Simulation summary

formula	space group	case	theory	result
SrRuAgP	P4/nmm, #129	-	MACE-MPA-0 (machine-learned potential)	shear modulus (Hill average) 21.82 GPa; Young's modulus (Hill average) 58.24 GPa; elastic constant C11 128.4 GPa; elastic constant C12 62.32 GPa; elastic constant C13 31.81 GPa; elastic constant C33 65.26 GPa
Sc2Pd4ZnIn	R-3m	Hf substituting for Sc, 1 in 8	PBEsol	density of states within about 0.4 eV of the Fermi level 0.534 states/eV per atom
InGaPSb	P3m1, #156	(11-20) surface plane, 8.4 Å film	r2SCAN	electron affinity 3.84 eV
NiAs-type AlP	-	(11-20) surface plane, 5.4 Å film	r2SCAN	work function 5.68 eV
HgAsP	P3m1, #156	Bi_P defect, 1 in 9	DD-r²SCANH	calculated widest gap near the Fermi level 0.409 eV; calculated gap between filled and empty levels 0.409 eV
V2GaC	R-3m, #166	(11-20) surface plane, 7.3 Å film	PBEsol	surface energy 2.82 J/m²
RhPt3Sb8	R-3, #148	-	WC	density of states within about 0.4 eV of the Fermi level 0.391 states/eV per atom
Li2Tl	Cmcm, #63	Cd_Tl defect, 1 in 12	r2SCAN	density of states within about 0.4 eV of the Fermi level 0.280 states/eV per atom
LaCrOSe2	C2/m	Pt substituting for Cr (12-fold site), 1 in 6	PBEsol	lattice constant a 11.63 Å; lattice constant b 3.874 Å; lattice constant c 8.215 Å; mean distance from the doped site to its 2 nearest neighbours 2.040 Å; change in volume per atom 0.790 %
CuAgGeS3	P1, #1	-	r2SCAN	density 4.680 g/cm³; mean distance to the nearest neighbour 2.275 Å; lattice constant a 6.528 Å; lattice constant b 6.620 Å; lattice constant c 6.727 Å; mean distance from Cu to its 4 nearest neighbours 2.299 Å
KLaSiS4	P21	-	HSE06	calculated widest gap near the Fermi level 3.736 eV; calculated gap between filled and empty levels 3.736 eV
Sr5Mg	-	(10-10)-cut slab, about 12 Å thick ({11-20} on the underlying hexagonal axes), with Ba for the outermost Sr	LDA	calculated band gap 0.00 eV